Q: What does transition-state theory on optB88-vdW//r²SCAN+rVV10 give for HfCl4 adsorbed on a full inhibitor layer of (dimethylamino)trimethylsilane (bound by SiMe3(NMe2) + H* → SiC3H9* + C2H7N; 2.0 per nm²), less one molecule per cell, on β-Si₃N₄(0001) with mixed OH/NH termination (6.0 and 6.0 groups per nm², respectively) (10 Pa gas pressure, 1.50 nm² cell) (remark: not checked against measurements; the slab has a lower form; with estimated vibrations)?
A: The log10 of the equilibrium fractional coverage by the intact molecule, ignoring reactions (250 °C) is 0.0.

Q: What does transition-state theory on optB88-vdW//r²SCAN+rVV10 give for HfCl4 adsorbed on a full inhibitor layer of iodoethane (bound by EtI → C2H4* + I* + ½ H2; 2.5 per nm²) on clean Ru(0001) (10 Pa gas pressure, 1.57 nm² cell) (remark: not checked against measurements; the inhibitors move aside, over an unknown barrier; with estimated vibrations)?
A: The log10 of the equilibrium fractional coverage by the intact molecule, ignoring reactions (250 °C) is -10.0.

Q: What does transition-state theory on optB88-vdW//r²SCAN+rVV10 give for SiH3(NSi2H6) adsorbed on a-SiO₂ slab with 4.1 surface OH per nm² (10 Pa gas pressure, 1.45 nm² cell) (remark: not checked against measurements; one patch of a glass that a learned potential made; the slab has a lower form)?
A: The log10 of the equilibrium fractional coverage by the intact molecule, ignoring reactions (250 °C) is -5.0.

Q: What does transition-state theory on optB88-vdW//r²SCAN+rVV10 give for bis(cyclopentadienyl)dihydridomolybdenum adsorbed on a full inhibitor layer of acetic acid (bound by AcOH → C2H3O* + O* + ½ H2; 3.9 per nm²) on clean Mo(110) (10 Pa gas pressure, 1.54 nm² cell) (remark: not checked against measurements; with estimated vibrations)?
A: The log10 of the equilibrium fractional coverage by the intact molecule, ignoring reactions (250 °C) is -10.4.

Task: estimate the transition-state theory on rev-vdW-DF2//r²SCAN+rVV10 result for N,N-dimethylaniline adsorbed on a-HfO₂ slab with 6.7 surface OH per nm² (10 Pa gas pressure, 1.19 nm² cell) (remark: not checked against measurements; one patch of a glass that a learned potential made).
Answer: log10 of the equilibrium fractional coverage by the intact molecule, ignoring reactions (250 °C) -6.3

Task: estimate the transition-state theory on HSE06-D3(BJ)//r²SCAN+rVV10 result for tetrakis(dimethylamido)hafnium adsorbed on a full inhibitor layer of butylphosphonic acid (bound by BuPO3H2 + OH* → PC4H10O3* + H2O; 4.5 per nm²), less one molecule per cell, on hydroxylated m-ZrO₂(1̄11) surface (4.5 bridging OH/nm²) (10 Pa gas pressure, 1.33 nm² cell) (remark: not checked against measurements; the reference layer relaxed to a lower form; with estimated vibrations).
Answer: log10 of the equilibrium fractional coverage by the intact molecule, ignoring reactions (250 °C) -7.4

Q: What does transition-state theory on rev-vdW-DF2//r²SCAN+rVV10 give for H2 adsorbed on a full inhibitor layer of 1,2,4-triazole (bound by triazole + OH* → C2H2N3* + H2O; 2.7 per nm²) on amorphous Al2O3 with 7.2 OH per nm² (1.11 nm² cell, gas at 10 Pa) (remark: r2SCAN+rVV10 missed its lab check on layers' densities and losses; one patch of a glass that a learned potential made; the slab has a lower form)?
A: The log10 of the equilibrium fractional coverage by the intact molecule, ignoring reactions (250 °C) is -9.5.

Task: estimate the transition-state theory on r²SCAN+rVV10 result for bis(diethylamino)silane adsorbed on a full inhibitor layer of (dimethylamino)trimethylsilane (bound by SiMe3(NMe2) → SiC5H14N* + ½ H2; 2.0 per nm²), less one molecule per cell, on clean W(110) (10 Pa gas pressure, 1.48 nm² cell) (remark: not checked against measurements; with estimated vibrations).
Answer: log10 of the equilibrium fractional coverage by the intact molecule, ignoring reactions (250 °C) 0.0

Q: What does transition-state theory on r²SCAN+rVV10 give for tricarbonyl(trimethylenemethane)ruthenium adsorbed on a full inhibitor layer of 3-hexyne (bound by hexyne + H* → C6H11*; 2.8 per nm²), less one molecule per cell, on Cu₂O(100) slab with 5.6 bridge-bonded OH per nm² (native Cu oxide model) (10 Pa gas pressure, 1.43 nm² cell) (remark: not checked against measurements; with estimated vibrations)?
A: The log10 of the equilibrium fractional coverage by the intact molecule, ignoring reactions (250 °C) is -6.4.

Q: What does transition-state theory on optB88-vdW//r²SCAN+rVV10 give for tricarbonyl(1,3-cyclohexadiene)ruthenium adsorbed on a full inhibitor layer of butanal (bound by butanal → C4H7O* + ½ H2; 5.6 per nm²), less one molecule per cell, on TiN (100), bare (10 Pa gas pressure, 1.78 nm² cell) (remark: not checked against measurements; its electronic state is in doubt; with estimated vibrations)?
A: The log10 of the equilibrium fractional coverage by the intact molecule, ignoring reactions (250 °C) is -7.7.

Q: What does transition-state theory on r²SCAN+rVV10 give for H2 adsorbed on amorphous Ta2O5 with 4.7 OH per nm², carrying the product of O-H* + Ru(dmbd)(CO)3 → O-Ru(CO)3(dmbd·H)* (10 Pa gas pressure, 1.27 nm² cell) (remark: not checked against measurements; one patch of a glass that a learned potential made; the precursor's own reaction is doubtful; the slab has a lower form)?
A: The log10 of the equilibrium fractional coverage by the intact molecule, ignoring reactions (250 °C) is -7.2.

Task: estimate the transition-state theory on rev-vdW-DF2//r²SCAN+rVV10 result for HfCl4 adsorbed on a full inhibitor layer of ethanol (bound by EtOH → C2H5O* + ½ H2; 5.4 per nm²) on clean Co(0001) (10 Pa gas pressure, 1.47 nm² cell) (remark: not checked against measurements; it binds more strongly between the inhibitors; rates may be too high at low temperature; with estimated vibrations).
Answer: log10 of the equilibrium fractional coverage by the intact molecule, ignoring reactions (250 °C) -10.4

Q: What does transition-state theory on rev-vdW-DF2//r²SCAN+rVV10 give for (cyclopentadienyl)tris(dimethylamido)hafnium adsorbed on a full inhibitor layer of 3-hexyne (bound by hexyne → C6H9* + ½ H2; 2.7 per nm²), less one molecule per cell, on clean Cu(111) (10 Pa gas pressure, 1.48 nm² cell) (remark: not checked against measurements; with estimated vibrations)?
A: The log10 of the equilibrium fractional coverage by the intact molecule, ignoring reactions (250 °C) is -8.0.

Task: estimate the transition-state theory on r²SCAN+rVV10 result for bis(ethylcyclopentadienyl)ruthenium adsorbed on a full inhibitor layer of aniline (bound by aniline + OH* → C6H6N* + H2O; 2.7 per nm²) on a-TiO₂ slab with 4.1 surface OH per nm² (10 Pa gas pressure, 1.46 nm² cell) (remark: not checked against measurements; one patch of a glass that a learned potential made; with estimated vibrations).
Answer: log10 of the equilibrium fractional coverage by the intact molecule, ignoring reactions (250 °C) -4.6